An ordered alloy formed by replacing 1 out of every 8 In atoms with Be in InP (space group #216) (F-43m In7BeP8 cell, zero net charge, [111] tensile loading, transverse and shear stresses relaxed) was studied in DFT-r2SCAN, where its transverse strain perpendicular to the loading direction and to [1-10] at 12.5% tensile strain equals -2.3 %, its transverse strain perpendicular to the loading direction and to [1-10] at 15% tensile strain equals -2.6 %, its transverse strain perpendicular to the loading direction and to [1-10] at 17.5% tensile strain equals -2.7 %, its transverse strain perpendicular to the loading direction and to [1-10] at 18.9% tensile strain equals -2.7 %, its transverse strain perpendicular to the loading direction and to [1-10] at 19.5% tensile strain equals -2.7 % and its transverse strain perpendicular to the loading direction and to [1-10] at 20% tensile strain equals -2.6 %.
Vacancy-mediated migration of Zn in RuSi (space group #221) (replacing silicon, with a silicon-site vacancy as its partner) was studied in DFT-r2SCAN, where its Bader charge of Zn in the lowest-energy configuration equals 0.50 e, its magnetic moment of Zn in the lowest-energy state equals 0 Bohr magnetons, its ΔV_rel (ground state) equals -5.3 Å3, its minimum Zn-Ru distance in the ground state equals 2.57 Å and its minimum Zn-Si distance in the ground state equals 2.86 Å.
Within HISS, an O vacancy near the interface of GeO2 on Ge(110) (0.6 Å into the amorphous GeO2 from interface 1, at a site bonded to 2 Ge) (remark: one site in one model; shallow levels aren't counted) is found to have an equilibrium charge state for any Fermi level position in the Ge gap of 0.00 e.
Within LAK + Landauer transport, Ta substituting for Al at the Σ3 (111)[1-10] symmetric tilt grain boundary in CsCl-type RuAl (segregant areal density 6.49 nm^-2) (remark: the same calculation in r2SCAN missed its lab check on pure metals' clean boundaries; the solute hardly binds there; the solute's site lies off the boundary plane; may not be converged) is found to have a solute contribution to the specific grain boundary resistance of 0.71 fΩ m², an AR of 2.24 fΩ m², a mean electron reflection probability of 75.7 % and a Landauer G/A of 0.3383 ×10¹⁵ S/m².